DFT results

1. tetragonal Hf2N5NbZr2 [No. 139], (110) biaxial strain, ε = -2%: PET-OMat-S (machine-learned potential) energy relative to the unstrained cell 18.20 meV/atom, mean in-plane stress, positive in tension -13.04 GPa
2. zinc-blende cadmium selenide, under uniaxial strain of +1% in the [110] direction, other dimensions fixed: rVV10 energy relative to the unstrained cell 0.425 meV/atom, uniaxial stress, positive in tension 0.672 GPa
3. Mg3N2O8 [P21/c], +2% uniaxial strain along [001]: PBE energy relative to the unstrained cell 1.333 meV/atom, uniaxial stress, positive in tension 2.262 GPa
4. orthorhombic magnesium thioaluminate (MgAl2S4) [No. 62], (010) biaxial strain, ε = +2.25%: PBEsol energy relative to the unstrained cell 8.316 meV/atom, mean in-plane stress, positive in tension 3.094 GPa
5. orthorhombic CRe2SiY [No. 63], ε_[100] = +1.5%, uniaxial: PET-OMat-S (machine-learned potential) energy relative to the unstrained cell 1.929 meV/atom, uniaxial stress, positive in tension 2.689 GPa
6. gallium antimonide (GaSb), ε_[110] = +2%, uniaxial: PBE energy relative to the unstrained cell 2.464 meV/atom, uniaxial stress, positive in tension 1.395 GPa
7. In2GaAlN4 [Cm], +1.5% uniaxial strain along [100], other dimensions held: GFN1-xTB (tight binding) energy relative to the unstrained cell 1.559 meV/atom, uniaxial stress, positive in tension 2.163 GPa
8. rhombohedral CoFeNi2 [No. 166], (0001) biaxial strain, ε = -1.5%: EAM (force field) energy relative to the unstrained cell 5.891 meV/atom, mean in-plane stress, positive in tension -5.901 GPa
9. cubic trivanadium silicide, (111) biaxial strain, ε = +1%: PET-MAD-S 1.6 (machine-learned potential) energy relative to the unstrained cell 2.355 meV/atom, mean in-plane stress, positive in tension 2.964 GPa
10. low quartz (silica), (0001) biaxial strain, ε∥ = +2%, ε⊥ = 0: BKS (force field) energy relative to the unstrained cell 3.009 meV/atom, mean in-plane stress, positive in tension 1.812 GPa
11. trigonal germanium carbide (GeC) [No. 156], (0001) biaxial strain, ε = -1.5%: r2SCAN energy relative to the unstrained cell 8.783 meV/atom, mean in-plane stress, positive in tension -8.144 GPa
12. monoclinic InN5Sc4 [No. 12], ε_[010] = -0.5%, uniaxial: PET-MAD-S 1.6 (machine-learned potential) energy relative to the unstrained cell 0.337 meV/atom, uniaxial stress, positive in tension -1.852 GPa
13. orthorhombic N4NbZr3 [No. 65], +3.38% [001]/[010] shear strain: PET-MAD-S 1.6 (machine-learned potential) energy relative to the unstrained cell 3.127 meV/atom, shear stress 2.505 GPa
14. cubic Cu8O2SSe [No. 216], (001) biaxial strain, ε∥ = -3%, ε⊥ = 0: PET-OMat-S (machine-learned potential) energy relative to the unstrained cell 15.60 meV/atom, mean in-plane stress, positive in tension -5.361 GPa
15. W3MoS7Te, sheet, -1.2% biaxial strain in its plane: PBE energy relative to the unstrained cell 4.662 meV/atom, mean in-plane stress, positive in tension -2.017 N/m
16. cubic cesium lead chloride [No. 221], (001) biaxial strain, ε = -0.8%: PBE energy relative to the unstrained cell 1.015 meV/atom, mean in-plane stress, positive in tension -0.466 GPa
17. B2 cobalt aluminide [No. 221], ε_[111] = +2%, uniaxial: MACE-MPA-0 (machine-learned potential) energy relative to the unstrained cell 4.519 meV/atom, uniaxial stress, positive in tension 6.083 GPa
18. tetragonal zirconium germanate (ZrGeO4) [No. 119], (110) biaxial strain, ε∥ = +4.5%, ε⊥ = 0: PBE energy relative to the unstrained cell 52.22 meV/atom, mean in-plane stress, positive in tension 13.04 GPa
19. tetragonal BiMn2O6Sr [No. 107], ε_[100] = -3.6%, uniaxial: MACE-MPA-0 (machine-learned potential) energy relative to the unstrained cell 9.560 meV/atom, uniaxial stress, positive in tension -6.749 GPa
20. trigonal AlGaP2 [No. 156], ε_[0001] = +3%, uniaxial: LDA energy relative to the unstrained cell 9.235 meV/atom, uniaxial stress, positive in tension 5.010 GPa
21. TiO2(B) [C2/m], +1.6% biaxial strain in the (001) plane: LDA energy relative to the unstrained cell 7.224 meV/atom, mean in-plane stress, positive in tension 6.100 GPa
22. orthorhombic K5RbS6 [No. 38], (100) biaxial strain, ε = -3%: PBE+D3 energy relative to the unstrained cell 7.146 meV/atom, mean in-plane stress, positive in tension -1.190 GPa
23. monoclinic CuGaO8W2 [No. 3], +0.75% [001]/[010] shear strain: PBEsol energy relative to the unstrained cell 0.142 meV/atom, shear stress 0.572 GPa
24. orthorhombic Ge2O8SiW [No. 71], (001) biaxial strain, ε = +1.2%: PET-MAD-S 1.6 (machine-learned potential) energy relative to the unstrained cell 5.412 meV/atom, mean in-plane stress, positive in tension 7.327 GPa